First-principles data

formula; symmetry; case; theory; remark; result
AlN; -; pair made of a C substitutional on N and a Ti substitutional on Al, charge +1, spin 1/2, about C3v symmetry, nucleus: N with 4 Al at 1.89 to 1.90 Å, 3.0 Å from the atom with the most spin, mean of 3 alike; PBEsol on HSE06 geometries; -; "¹⁴N Fermi contact hyperfine constant 2.78 MHz; ¹⁴N anisotropic hyperfine constant b (A∥ = a + 2b) 3.51 MHz; C_Q(¹⁴N) 0.47 MHz; ∫(ρ↑ − ρ↓) dV over the atom's Voronoi cell 0.067 electrons"
h-BN; No. 194; pair made of an O substitutional on N and a Si substitutional on B, at the measured lattice, charge -1, spin 1/2, about C1 symmetry, nucleus: N with 3 B at 1.42 to 1.52 Å, 3.12 Å from the atom with the most spin; r2SCAN on HSE06 geometries; "this charge is never the stable one; in a test radical the isotropic part was over 25% off the all-electron value"; "¹⁴N Fermi contact hyperfine constant 11.3 MHz; ¹⁴N anisotropic hyperfine constant b (A∥ = a + 2b) 1.36 MHz"
GaN; -; pair made of an As substitutional on N and a Li substitutional on Ga, charge -1, spin 1/2, about C3v symmetry, nucleus: N with 4 Ga at 1.94 to 1.96 Å, 3.46 Å from the atom with the most spin, mean of 3 alike; HSE06; -; "¹⁴N Fermi contact hyperfine constant 6.01 MHz; ¹⁴N anisotropic hyperfine constant b (A∥ = a + 2b) 1.77 MHz; C_Q(¹⁴N) 0.29 MHz; EFG asymmetry parameter η 0.04; ∫(ρ↑ − ρ↓) dV over the atom's Voronoi cell 0.033 electrons; spin-up minus spin-down s occupation in the atom's PAW sphere 0.002 electrons"
theta-Al2O3; -; pair made of a Mg substitutional on Al and a N substitutional on O, charge +1, spin 1/2, on the O site with 3 Al at a mean 1.83 Å and the Al site with 6 O at a mean 1.93 Å, about C1 symmetry, nucleus: N with 1 O at 1.38 Å and 2 Al at 1.91 to 2.10 Å, part of the defect and with the most spin; r2SCAN on HSE06 geometries; in a test radical the isotropic part was over 25% off the all-electron value; "¹⁴N Fermi contact hyperfine constant 52.5 MHz; ¹⁴N anisotropic hyperfine constant b (A∥ = a + 2b) 38.2 MHz"
beta-Si3N4; P63/m; Tc on Si's site, charge -2, spin 1/2, about C1 symmetry, nucleus: N with 2 Si at 1.64 to 1.65 Å and 1 Tc at 1.96 Å, 1.96 Å from the atom with the most spin; DD-PBE0 on HSE06 geometries; -; "¹⁴N Fermi contact hyperfine constant 4.71 MHz; ¹⁴N anisotropic hyperfine constant b (A∥ = a + 2b) 2.63 MHz; C_Q(¹⁴N) 0.90 MHz; ∫(ρ↑ − ρ↓) dV over the atom's Voronoi cell 0.051 electrons"
N2OSi2; No. 36; pair made of an Al substitutional on Si and antisite O on the N sublattice, charge +1, spin 1/2, about C1 symmetry, nucleus: N with 2 Si at 1.76 to 1.78 Å and 1 Al at 1.90 Å, with the most spin; DD-PBE0 on HSE06 geometries; -; "¹⁴N Fermi contact hyperfine constant 26.8 MHz; ¹⁴N anisotropic hyperfine constant b (A∥ = a + 2b) 38.0 MHz; C_Q(¹⁴N) 4.74 MHz; ∫(ρ↑ − ρ↓) dV over the atom's Voronoi cell 0.807 electrons"
m-HfO2; -; pair made of a Ca substitutional on Hf and a N substitutional on O, charge -2, spin 1/2, on the O site with 4 Hf at a mean 2.20 Å, about C1 symmetry, nucleus: N with 3 Hf at 2.14 to 2.19 Å and 1 Ca at 2.48 Å, part of the defect and with the most spin; HSE06; -; "¹⁴N Fermi contact hyperfine constant 17.9 MHz; ¹⁴N anisotropic hyperfine constant b (A∥ = a + 2b) 37.2 MHz; C_Q(¹⁴N) 6.01 MHz; EFG asymmetry parameter η 0.03; ∫(ρ↑ − ρ↓) dV over the atom's Voronoi cell 0.835 electrons; spin-up minus spin-down s occupation in the atom's PAW sphere 0.017 electrons"
OZn; -; pair made of a Cu substitutional on Zn and a N substitutional on O, charge +3, spin 1/2, about Cs symmetry, nucleus: N with 1 O at 1.25 Å and 1 Cu at 1.88 Å, part of the defect and with the most spin; DD-PBE0 on HSE06 geometries; may be spin-contaminated; "¹⁴N Fermi contact hyperfine constant 15.3 MHz; ¹⁴N anisotropic hyperfine constant b (A∥ = a + 2b) -31.4 MHz; C_Q(¹⁴N) -2.71 MHz; ∫(ρ↑ − ρ↓) dV over the atom's Voronoi cell 1.041 electrons"